First-principles data

HISS predicts that the H interstitial complexed with substitutional W on the Hf site in monoclinic HfO2 (total spin moment of 0 μB in the +3 charge state and 1 μB in the +2 charge state) (remark: the pair isn't bound at some charges; this method missed its lab check) has a (3+/2+) thermodynamic transition level above the valence band edge of 2.95 eV and a (3+/2+) thermodynamic transition level below the conduction band edge of 3.63 eV.
G0W0 from r2SCAN + r2SCAN relaxation energies predicts that substitutional Ag on the Zr site in ordered Hf0.5Zr0.5O2 (space group P-1) (alloy with ordered site occupancies) (remark: less sure for a partly filled d or f shell; the host's gap may be too narrow; not converged with the cell's size; not checked against measurements) has a (-/2-) thermodynamic transition level above the valence band edge of 2.11 eV and a (2-/3-) thermodynamic transition level above the valence band edge of 2.96 eV.
DD-RSH-CAM predicts that substitutional Gd on the Al site in B3 AlP (remark: not converged with the cell's size; a charge may not be stable; 4f levels left out) has a (2+/+) thermodynamic transition level above the valence band edge of 0.24 eV and a (2+/+) thermodynamic transition level below the conduction band edge of 2.25 eV.
DD-RSH-CAM gives substitutional As on the Mg site in ordered Mg0.125Zn0.875Se (space group F-43m) (alloy with ordered site occupancies) (remark: a charge may not be stable) a (3+/2+) thermodynamic transition level above the valence band edge of 0.24 eV and a (3+/2+) thermodynamic transition level below the conduction band edge of 2.96 eV.
DD-RSH-CAM gives substitutional Ag on the Al site in ordered AlSb0.75As0.25 (space group P-43m) (alloy with ordered site occupancies) (remark: spin-orbit coupling matters here, and is left out; less sure for a partly filled d or f shell) a (0/-) thermodynamic transition level above the valence band edge of 0.44 eV, a (0/-) thermodynamic transition level below the conduction band edge of 1.03 eV, a (-/2-) thermodynamic transition level above the valence band edge of 0.95 eV and a (-/2-) thermodynamic transition level below the conduction band edge of 0.53 eV.
HISS gives the H interstitial complexed with a substitutional N impurity in diamond (C) (total spin moment of 1 μB in the +1 charge state and 0 μB in the 0 charge state) (remark: this method missed its lab check) a (+/0) thermodynamic transition level above the valence band edge of 1.10 eV and a (+/0) thermodynamic transition level below the conduction band edge of 4.92 eV.
DD-r2SCAN gives substitutional Ga on the Si site complexed with substitutional Cl on the C site in 4H-SiC (space group P6_3mc) (ground-state structure at each charge state q) (remark: its two charges lie on unlike sites or axes; not checked against measurements) a (2+/+) thermodynamic transition level above the valence band edge of 2.27 eV, a pressure coefficient of ε(+2/+1) − EV of 8 meV/GPa and a pressure coefficient of the energy separation from the (+2/+1) level up to the CBM of -5 meV/GPa.
G0W0 from r2SCAN + r2SCAN relaxation energies gives substitutional W on the Si site in Si2CN4 (space group Aea2) (remark: spin-orbit coupling matters here, and is left out; less sure for a partly filled d or f shell; a charge may not be stable; an unsure finite-size correction; the carriers may be the host's own; the host's gap may be too narrow; not converged with the cell's size; not checked against measurements) a (2-/3-) thermodynamic transition level above the valence band edge of 6.23 eV and a (3-/4-) thermodynamic transition level above the valence band edge of 6.46 eV.
r2SCAN with HSE06 band edges predicts that Pd on Sc's site in ScAl7N8 (space group Cm) (an ordered alloy) (remark: less sure for a partly filled d or f shell; an unsure finite-size correction; the host's gap may be too narrow) has a (2-/3-) thermodynamic transition level above the valence band edge of 4.46 eV and a (2-/3-) thermodynamic transition level below the conduction band edge of 0.89 eV.
DD-r2SCAN predicts that substitutional P on the Si site complexed with substitutional P on the Si site in alpha-quartz SiO2 (total spin moment of 0 μB in the +2 charge state and 1 μB in the +1 charge state) (remark: one charge is never the lowest (negative U); the pair isn't bound at some charges) has a (2+/+) thermodynamic transition level above the valence band edge of 6.52 eV and a (2+/+) thermodynamic transition level below the conduction band edge of 4.06 eV.
r2SCAN+rVV10 with HSE06 band edges gives substitutional Gd on the Mo site in 2H-MoTe2 (space group P6_3/mmc) (remark: a charge may not be stable; this method missed its lab check; 4f levels left out) a (2-/3-) thermodynamic transition level above the valence band edge of 1.06 eV and a (2-/3-) thermodynamic transition level below the conduction band edge of 0.13 eV.
DD-RSH-CAM gives substitutional Ag on the Ta site in LiNbO3-type LiTaO3 (remark: less sure for a partly filled d or f shell) a (2-/3-) thermodynamic transition level above the valence band edge of 3.02 eV, a (2-/3-) thermodynamic transition level below the conduction band edge of 3.52 eV, a (3-/4-) thermodynamic transition level above the valence band edge of 3.85 eV and a (3-/4-) thermodynamic transition level below the conduction band edge of 2.69 eV.
r2SCAN with HSE06 band edges predicts that substitutional vanadium on the Al site in YAG (Y3Al5O12) (at the 16a Wyckoff position with 6 O nearest neighbours, average distance 1.92 Å) (remark: less sure for a partly filled d or f shell; the host's gap may be too narrow; this method missed its lab check) has a (2+/+) thermodynamic transition level above the valence band edge of 1.88 eV, a (2+/+) thermodynamic transition level below the conduction band edge of 4.37 eV, a (+/0) thermodynamic transition level above the valence band edge of 3.19 eV, a (+/0) thermodynamic transition level below the conduction band edge of 3.06 eV, a (0/-) thermodynamic transition level above the valence band edge of 5.02 eV and a (0/-) thermodynamic transition level below the conduction band edge of 1.23 eV.
HSE06 predicts that substitutional W on the Mg site in ordered Mg0.75Cd0.25Te (space group P-43m) (alloy with ordered site occupancies) (remark: spin-orbit coupling matters here, and is left out; less sure for a partly filled d or f shell; the host's gap may be too narrow) has a (2+/+) thermodynamic transition level above the valence band edge of 0.89 eV, a (2+/+) thermodynamic transition level below the conduction band edge of 1.86 eV, a (+/0) thermodynamic transition level above the valence band edge of 1.56 eV, a (+/0) thermodynamic transition level below the conduction band edge of 1.20 eV, a (0/-) thermodynamic transition level above the valence band edge of 2.48 eV and a (0/-) thermodynamic transition level below the conduction band edge of 0.27 eV.
PBEsol on r2SCAN geometries gives an extra Rh atom in amorphous SiOₓ with x = 1.5 (mean over cells' lowest sites) (remark: not checked against measurements; the glass is a bond-switching model) a (+/0) thermodynamic transition level above the valence band edge of 1.14 eV and a (0/-) thermodynamic transition level above the valence band edge of 1.37 eV.
HSE06 predicts that the O vacancy complexed with substitutional Cu on the Zn site in wurtzite ZnO (space group P6_3mc) (total spin moment of 0 μB in the +1 charge state and 1 μB in the 0 charge state) (remark: one charge is never the lowest (negative U)) has a (+/0) thermodynamic transition level above the valence band edge of 2.09 eV and a (+/0) thermodynamic transition level below the conduction band edge of 0.46 eV.
HISS gives the As vacancy in B3 AlAs (total spin moment of 1 μB in the 0 charge state and 0 μB in the -1 charge state) (remark: one charge is never the lowest (negative U); this method missed its lab check) a (0/-) thermodynamic transition level above the valence band edge of 1.50 eV and a (0/-) thermodynamic transition level below the conduction band edge of 0.88 eV.
dielectric-dependent range-separated hybrid r2SCAN predicts that OH2 on S's site in free-standing monolayer 2H-MoS2 (remark: the same atoms are lower as another defect; a charge is only barely stable; such values missed their lab check) has a (0/-) thermodynamic transition level above the valence band edge of 2.74 eV, a (0/-) thermodynamic transition level below the conduction band edge of 0.01 eV and a defect level ε(0/-1) with respect to the vacuum level of -3.92 eV.
r2SCAN with HSE06 band edges predicts that Re on Ca's site in CaF2 (space group Fm-3m) (remark: spin-orbit coupling matters here, and is left out; less sure for a partly filled d or f shell; the host's gap may be too narrow) has a (-/2-) thermodynamic transition level above the valence band edge of 7.53 eV and a (-/2-) thermodynamic transition level below the conduction band edge of 1.92 eV.
dielectric-dependent range-separated hybrid r2SCAN predicts that F_S point defect in a free-standing Cairo-pentagonal PdS2 monolayer (remark: such values missed their lab check) has a (+/0) thermodynamic transition level above the valence band edge of -0.14 eV, a (+/0) thermodynamic transition level below the conduction band edge of 2.89 eV, a defect level ε(+1/0) with respect to the vacuum level of -6.66 eV, a (0/-) thermodynamic transition level above the valence band edge of 2.07 eV, a (0/-) thermodynamic transition level below the conduction band edge of 0.69 eV and a defect level ε(0/-1) with respect to the vacuum level of -4.46 eV.
G0W0 from r2SCAN + r2SCAN relaxation energies predicts that substitutional Li on the Zr site in ZrSiO4 (space group I4_1/amd) (remark: the host's gap may be too narrow; the carriers probably lie mostly on the host's atoms; not converged with the cell's size; not checked against measurements) has a (0/-) thermodynamic transition level above the valence band edge of 0.29 eV.
HISS gives the F interstitial complexed with the In vacancy in bixbyite In2O3 (6-fold O-coordinated In site, mean distance 2.19 Å, total magnetic moment 2 μB for q = 0 and 1 μB for q = -1) (remark: the same atoms are lower as another defect; one charge is never the lowest (negative U); this method missed its lab check) a (0/-) thermodynamic transition level above the valence band edge of 2.45 eV and a (0/-) thermodynamic transition level below the conduction band edge of 1.10 eV.
HSE06 predicts that substitutional Rh on the In site in zinc-blende InP (space group F-43m) (ground-state structure at each charge state q) (remark: the spin is unsure) has a (+/0) thermodynamic transition level above the valence band edge of 0.48 eV, a pressure coefficient of ε(+1/0) − EV of -3 meV/GPa and a pressure coefficient of the energy separation from the (+1/0) level up to the CBM of 92 meV/GPa.
r2SCAN+rVV10 gives the Mo interstitial embedded within the layer of free-standing monolayer MoSi2N4 (remark: the same atoms are lower as another defect; such values missed their lab check) a (+/0) thermodynamic transition level above the valence band edge of 0.47 eV, a (+/0) thermodynamic transition level below the conduction band edge of 1.43 eV, a defect level ε(+1/0) with respect to the vacuum level of -5.00 eV, a (0/-) thermodynamic transition level above the valence band edge of 2.22 eV, a (0/-) thermodynamic transition level below the conduction band edge of -0.31 eV and a defect level ε(0/-1) with respect to the vacuum level of -3.26 eV.